First-principles data

HSE gives In(SH)Se (space group Cmc2_1) a calculated smallest valence-to-conduction band separation at the same k-point of 2.23 eV and a calculated electronic band gap E_g with SOC included of 2.17 eV.
r²SCAN predicts that Ni8Sn (space group I4/mmm) has a formation energy per atom of -0.01 eV/atom.
r²SCAN gives Ca3In4Ge2 (space group P-62m) an intraband plasma frequency of 3.73 eV, an RMS Fermi velocity of 6.04 ×10⁵ m/s, a product of electrical resistivity ρ and carrier mean free path λ of 23.2 ×10⁻¹⁶ Ω m², a ħω_p,min of 3.63 eV, a highest plasma frequency ω_p in any direction of 3.78 eV and a ρλ product along the best axis of 22.9 ×10⁻¹⁶ Ω m².
r²SCAN predicts that LaZnSn (space group P-6m2) has a R(450 nm) of 45 %, a R(550 nm) of 44 %, a R(633 nm) of 40 % and a R(650 nm) of 40 %.
r²SCAN predicts that SrLaMg2Rh (space group P4/mmm) has a CIE 1976 lightness of 74, a colour parameter a* of -6, a CIELAB b* (+ yellow, − blue) of 4 and a CIELAB chroma of 7.
r²SCAN predicts that La6Sc2Mg (space group C2/m) has a formation energy per atom of 0.03 eV/atom.
r²SCAN predicts that La2MnPt3Si4 (space group P-4m2) has a K_0 of 133 GPa.
r²SCAN predicts that V3PtC (space group Pm-3m) has a K_0 of 225 GPa.
r²SCAN gives In9Ga2Bi (space group P4/mmm) an average partial charge on indium by Bader partitioning of 0.06 e, an average partial charge on gallium by Bader partitioning of -0.12 e and an average partial charge on bismuth by Bader partitioning of -0.28 e.
r2SCAN+U gives Mn3FeCr8O16 (space group Cm) a ratio of bulk to shear moduli (K/G) of 2.67, a longitudinal elastic wave velocity (v_l) of 7.57 km s⁻¹, a transverse speed of sound of 3.79 km s⁻¹, a v_m of 4.25 km s⁻¹, a Θ_D of 574 K and a minimum phonon thermal conductivity of 1.7 W/m·K.
r²SCAN gives CaAu3In2 (space group P6/mmm) an ε_1 at 633 nm of -10 and an Im(ε) at 633 nm of 14.
r²SCAN gives La2PdRhO6 (space group C2/m) a hole effective mass at 25 degrees from the direction perpendicular to the ab plane of 1.5 m₀, a hole eff. mass (b direction) of 6.7 m₀ and a hole effective mass at 4° from [10−1] of 9.2 m₀.
r²SCAN predicts that Ca3TcO6 (space group R-3) has an effective valence band density of states (300 K) of 3.2e+20 cm⁻³, a spacing between the uppermost valence band and the next one of like spin of 0.01 eV and an absolute energy difference between the majority- and minority-spin VBMs of 1.53 eV.
r²SCAN gives Zr2Pt2InSb (space group I-42d) an average partial charge on zirconium by Bader partitioning of 1.75 e, an average partial charge on platinum by Bader partitioning of -1.83 e, an average partial charge on indium by Bader partitioning of 0.21 e and an average partial charge on antimony by Bader partitioning of -0.05 e.
r2SCAN+rVV10 gives Sn3IrS8 (space group R-3m) an intraband plasma frequency of 1.64 eV, an RMS Fermi velocity of 1.77 ×10⁵ m/s, a product of electrical resistivity ρ and carrier mean free path λ of 34.7 ×10⁻¹⁶ Ω m², a ħω_p,min of 1.23 eV, a highest plasma frequency ω_p in any direction of 2.25 eV and a ρλ product along the best axis of 20.8 ×10⁻¹⁶ Ω m².
r2SCAN+rVV10 predicts that SrSe2 (space group Pnma) has an electric field gradient (EFG) V_zz at strontium nuclei of -1.81 ×10²¹ V/m², an EFG asymmetry (Sr) of 0.37, a Sr quadrupolar coupling magnitude of 13.3 MHz and a highest ν_NQR(Sr) of 2.20 MHz.
r²SCAN predicts that Mg3Ag2In3 (space group R32) has an interband imaginary permittivity ε″ at 3 eV of 8.3 and an interband imaginary permittivity ε″ at 5 eV of 1.7.
r2SCAN+rVV10 predicts that CaInP (space group P3m1) has a m_h (∥ ab) of 1.1 m₀ and a hole effective mass along the c axis of 0.14 m₀.
r²SCAN predicts that TlTiWO5F (space group Ima2) has a mean Bader basin volume V_Bader of Tl of 33.7 Å3, a mean Bader basin volume V_Bader of Ti of 6.9 Å3, a mean Bader basin volume V_Bader of W of 8.8 Å3, a mean Bader basin volume V_Bader of O of 14.4 Å3 and a mean Bader basin volume V_Bader of F of 14.4 Å3.
r2SCAN+rVV10 shifted to the HSE06 gap gives Ba3Ga2Se6 (space group C2/c) a refractive index n for 589 nm light polarised normal to (001) of 2.45, a refractive index for 589 nm light polarised parallel to the b-axis of 2.50 and an a-axis refractive index at 589 nm of 2.53.
r2SCAN shifted to the HSE06 gap gives ZnSc2Se4 (space group Fd-3m) a n(0) of 2.74, an ion-clamped dielectric constant of 7.51, a n at 589 nm of 3.07, a direct absorption onset at α = 1 μm⁻¹ of 2.14 eV, a calculated onset energy in excess of the band gap E_g of 1.13 eV and a direct absorption onset at α = 10 μm⁻¹ of 2.83 eV.
r2SCAN+rVV10 gives BaZnBiF (space group P4/nmm) a volume-normalised absorption cross-section of a small spherical particle in water over 400–700 nm of 6.4 μm²/μm³ and a volume-normalised absorption cross-section of a small spherical particle in water over 700–1350 nm of 0.23 μm²/μm³.
r2SCAN+rVV10 gives C6H9N3S3 (space group P63/m) a formation energy per atom of -0.05 eV/atom.
r2SCAN+rVV10 gives Rb2K2CdSb2 (space group R-3m) an in-plane (ab) electron effective mass of 0.28 m₀ and an electron m* (∥ c) of 0.23 m₀.
r²SCAN predicts that Pd6AgAs (space group C2/m) has an ε_1 at 633 nm of -8.0 and an Im(ε) at 633 nm of 17.
r²SCAN predicts that WCrB (space group Pnma) has a R(450 nm) of 51 %, a R(550 nm) of 52 %, a R(633 nm) of 54 % and a R(650 nm) of 54 %.
r²SCAN gives MgTiIrCu (space group F-43m) a Mg–Cu nearest-neighbor distance of 2.66 Å and a Ti–Ir nearest-neighbor distance of 2.66 Å.
r2SCAN+rVV10 gives Na4AgBr5 (space group R-3m) a V/N of 25.2 Å3/atom.
r²SCAN gives Sc3Mg2Ga4 (space group C2/m) an ε_1 at 633 nm of 0.61 and an Im(ε) at 633 nm of 19.
r2SCAN+rVV10 predicts that SrTe2 (space group I4/mcm) has a number of 5s electrons per tellurium atom in filled states of 1.9, a Te 5s-band center vs. VBM (occupied states) of -11.35 eV, a number of 5p electrons per tellurium atom in filled states of 4.7 and a Te 5p-band center vs. VBM (occupied states) of -2.86 eV.
r²SCAN predicts that Y3Co7Zn2 (space group R-3m) has a slope of ln(magnetic moment) vs. ln(volume) of 0.91 and a hydrostatic bulk modulus of 114 GPa.
r²SCAN gives Mg2Ag (space group P-62m) a R(450 nm) of 84 %, a R(550 nm) of 82 %, a R(633 nm) of 76 % and a R(650 nm) of 74 %.